Within HSE06+D3(BJ), C5H4N2S2 (space group P21/m) is found to have a CBM effective mass of 1.37 m_0.

CSe2 (carbon diselenide) (space group P42/mnm) was studied in rev-vdW-DF2 (remark: doubtful: it relaxed to a cell whose proportions differ from the given one's by over 8%), where its CBM effective mass equals 1.10 m_0.

Within LDA, C4H12Br4FeAs (space group F-43m) (remark: doubtful) is found to have a CBM effective mass of 6.63 m_0.

Within PBEsol, K2AgAuSe2 (space group C2/m) (same cell size and shape as K2AgAuS2) is found to have a CBM effective mass of 0.34 m_0.

RbKAuAs (space group P21/m) was studied in HSE06, where its CBM effective mass equals 0.34 m_0.

Within PBEsol, Pb2Hg2SSe3 (space group P3m1) is found to have a CBM effective mass of 0.23 m_0.

C5H6N2O5 (space group P-1) (biaxially strained by -1.2% in the (001) plane) was studied in rVV10, where its CBM effective mass equals 5.29 m_0.

SiC2N4 (space group Pn-3m) (biaxially strained by +2% in the (001) plane) was studied in mBJ (remark: doubtful), where its CBM effective mass equals 0.96 m_0.

AgAu3Al4O8 (space group Imm2) was studied in PBEsol, where its CBM effective mass equals 0.60 m_0.

Within PBEsol, KNaThCl6 (space group Cm) (on the lattice of KNaPuCl6) (remark: doubtful) is found to have a CBM effective mass of 7.25 m_0.

In the lab, unstrained In2O3 (cubic, Ia-3) shows an electron mass of 0.3 m_e. In2O3 (space group C2/m) (+1.5% biaxial strain in the (001) plane) was studied in r2SCAN, where its CBM effective mass equals 0.16 m_0.

monoclinic yttrium(III) oxide (space group C2/m) (at p = 20 GPa) was studied in LDA (remark: doubtful), where its CBM effective mass equals 1.36 m_0.